Ba3In2O6 (R-3c)
functional: r²SCAN
rigidity modulus: 44 GPa
modulus of elasticity in tension: 115 GPa